Within B3LYP-D4/C-PCM, the third transition state in the aqueous cleavage of the Ta-O bond of TaO(OH)2-OTaO(OH)2 (a cluster model of Ta2O5) by acetic acid (3 further explicit waters, etchant at 1 mol/L, a path on which the metal first binds the new group; at this point: Ta-O breaks) is found to have an internuclear distance of the scissile Ta–O bond to the leaving group of 3.084 Å and a magnitude of the imaginary vibrational frequency of 97 1/cm. the transition state in the aqueous cleavage of the Ta-O bond of TaO(OH)2-OTaO(OH)2 (a cluster model of Ta2O5) by water (helped by NH3) (3 further explicit waters, etchant at 1 mol/L, hydrolysis; at this point: Ta-O breaks) was studied in B3LYP-D4/C-PCM, where its internuclear distance of the scissile Ta–O bond to the leaving group equals 3.264 Å and its magnitude of the imaginary vibrational frequency equals 45 1/cm. gaseous TaOCl (name: chlorooxotantalum) was studied in ωB97X-D3(BJ) (remark: a ground state's spin is unsure; lacks the spin-orbit correction), where its Ta–O separation equals 1.695 Å, its Ta–Cl separation equals 2.278 Å and its bond angle ∠(Cl–Ta–O) equals 113 °. Within B3LYP-D4/C-PCM, the second transition state in the aqueous cleavage of the Ta-O bond of TaO(OH)2-OTaO(OH)2 (a cluster model of Ta2O5) by HF with H3O⁺ (3 further explicit waters, etchant at 1 mol/L, its parts already together, a path on which the metal first binds the new group; at this point: 2 H transfers) is found to have an internuclear distance of the scissile Ta–O bond to the leaving group of 2.021 Å and a magnitude of the imaginary vibrational frequency of 685 1/cm. the gas-phase formation of Ta(HCOO)I<sub>4</sub> and HI from TaI<sub>5</sub> and HCOOH by protonolysis was studied in ωB97X-D3(BJ), where its interatomic distance R(Ta-O) of the newly created bond in the first product equals 2.18 Å, its Mayer bond order of the new Ta-O bond in the first product equals 1.14, its partial atomic charge (Hirshfeld) on Ta in product 1 equals 0.45 e, its length of the newly formed H–I bond in the second product equals 1.61 Å and its Mayer's bond order for the new hydrogen-iodine bond in the second-listed product equals 0.99.